Computed values

Zr(AsO4)F [C2/m]
functional: r²SCAN
quadrupole coupling size (As): 50.2 MHz
highest NQR line (As): 28.5 MHz
field gradient Vzz (F): 6.21 ×10²¹ V/m²
field gradient's asymmetry (F): 0.06

ScZr$_{2}$In$_{3}$ [Cmmm, no. 65]
functional: r²SCAN
calculated band gap: 0.00 eV